Computed values

1. O-modified TiN(100) (8.4 O nm⁻² added to the bare surface), recoil ejection of TiO from the surface, Ti at z_top − 0.25 Å (z_top = highest atom), TiO kicked as one unit along the outward normal with its shared ligands, bonded to the surface via 1 Ti-N, 3 Ti-O and 1 O-Ti, A = 0.71 nm², T = 0 K: r2SCAN molecular dynamics (remark: not checked against measurements; the threshold for a recoil of one of its atoms alone could be quite different) minimum recoil kinetic energy needed to escape the surface 15.9 eV, threshold recoil energy divided by the unrelaxed removal energy 1.01
2. trigonal ditantalum nitride (Ta2N) (#162), B trapped at a vacancy of Ta, B with 5 Ta and 2 N neighbors, incl. vacancy formation, μ_B from α-rhombohedral B, μ_Ta from pure Ta: RPBE on rescaled r2SCAN geometries (remark: not checked against measurements; a site further from the vacancy may bind it more) solution energy E_sol excluding zero-point energy 2.35 eV
3. clean Mo(110) surface, band of the C-C stretch of CH3 bonded to C (mixed with the rock of CH3 bonded to C; the 2nd highest in wavenumber of 3 such; one mode per cell) at the reacting site after the step SiH3(NiPr2) → SiH3* + NiPr2*, cell area 1.1 nm²: rev-vdW-DF2 (remark: not checked against measurements; the product may have lower forms) IR intensity per cell from the dynamic dipole normal to the surface 0.0 km/mol
4. orthorhombic Al3Ni (#62), N–vacancy complex (N_i–V_Ni): RPBE (remark: not checked against measurements; a lower pair with a displaced host atom isn't counted) defect formation energy relative to the lowest-energy N site at the Al-rich limit where a native defect becomes spontaneous 0.00 eV, defect formation energy relative to the lowest-energy N site at the Ni-rich limit where a native defect becomes spontaneous 0.94 eV, formation energy above that of the most favorable N site, for chemical potentials at the middle of their allowed range 0.09 eV
5. wurtzite aluminum nitride, Li on the Al site, total magnetic moment 3 μB for q = +1 and 2 μB for q = 0, metastable configuration at q = 0: DD-r2SCAN (remark: the spin is unsure; the carrier changes its orbital on the way; from an extrapolated curve; such barriers missed their lab check, and real ones can be far lower) classical thermal barrier for hole capture from the 1D configuration-coordinate model, starting charge state 0 0.01 eV
6. rutile germanium dioxide, As–vacancy complex (As_Ge–V_Ge), charge -2, spin 1/2, about C1 symmetry, nucleus: O with 3 Ge at 1.87 to 1.92 Å, 2.65 Å from the atom with the most spin: r2SCAN on HSE06 geometries CQ(¹⁷O) 7.28 MHz, local spin population from Voronoi analysis 0.025 electrons
7. reaction of HF with Ge(OH)3–OGe(OH)3 (model compound for GeO2) that cleaves the Ge–O linkage in aqueous solution, 1 explicit waters beyond the reactants, c(etchant) = 1 mol/L, associative: LC-ωPBE-D3(BJ)/SMD//B3LYP-D4 (remark: this method missed its lab check) Δ‡G at 25 °C (greatest increase from the reactants or any preceding local minimum) 40.2 kJ mol⁻¹, base-10 logarithm of the per-bond Eyring rate in s⁻¹ at 25 °C and an etchant concentration of 1 mol L⁻¹ 5.7
8. a free-standing (001) film of 6 cation layers cut from monoclinic (P21/c) HfO2, 2×1 cell, bare, doped with 1 Be for Hf and 1 O vacancy per 53 Å² cell, dopants in the outermost cation layer: LDA on r2SCAN+rVV10 geometries (remark: the same calculation in r2SCAN+rVV10 missed its lab check; the doped film is only metastable with the dopants in the middle) segregation energy of Be from the film's middle, negative if favorable -2.670 eV per Be
9. amorphous In-Ga-Zn-O (In:Ga:Zn = 10:1:1), H on metal at an O vacancy holding two H (charge +2): DFT-r2SCAN (remark: such values missed their lab check, which had only other elements; a learned potential made the glass; some sites include a lasting rearrangement of the glass) ²H quadrupole coupling e²qQ/h (C_Q), average magnitude over 7 sites 0.053 MHz, magnitude of the ²H NQCC C_Q, lowest of 7 sites 0.021 MHz, ²H nuclear quadrupole coupling constant C_Q (absolute value, maximum over 7 sites) 0.074 MHz, variability (1 SD) in the magnitude of the ²H QCC (C_Q) across 7 sites 0.020 MHz
10. wurtzite AlN with Mg on 16.7% of the cation sites and Hf on 16.7% of the cation sites, (0001) film at +1% biaxial strain, one quasi-random Al32Mg8Hf8N48 cell, lowest unconstrained path found for polarization reversal in 48 formula units: HSE06 on r2SCAN+rVV10 geometries (remark: not checked against measurements) ferroelectric switching energy barrier 56.0 meV per formula unit
11. Pt at the coincidence interface of Ru(0001) with Ti-terminated TiN(111), substituting on the most compressed Ru site, one solute atom per 1.01 nm², matched at 16:13 surface cells, rotated by 13.9°, TiN strained by 0.3% and 0.3%: DFT-r2SCAN (remark: not checked against measurements; an idealized interface, with no sites tried inside the TiN) impurity segregation energy with respect to the substitutional position in bulk Ru (negative = attractive) -0.02 eV
12. aqueous oxidation of the Si-H bond of Si(SiH3)(NH2)(OH)-H (a cluster model of silicon with nitrogen) by HO2⁻, 1 M etchant, +3 explicit H2O, multi-step oxidation: ωB97M-V/SMD//B3LYP-D4 (remark: this method missed its lab check; probably overstates the barrier, as another protonated group would leave first; B3LYP-D4 and ωB97M-V disagree, so the saddle may be misplaced; probably too high, as this functional overestimates saddles with a long O-O bond) gas-phase electronic energy term in the Gibbs free energy barrier ΔG‡ at 25 °C 41.2 kJ mol⁻¹, ΔΔG‡_solv (continuum model, 25 °C) 30.3 kJ mol⁻¹, ΔZPE‡ at 25 °C -9.0 kJ mol⁻¹, thermal enthalpy component of the free energy barrier at 25 °C -2.3 kJ mol⁻¹, entropic barrier −TΔS‡ at 25 °C 5.0 kJ mol⁻¹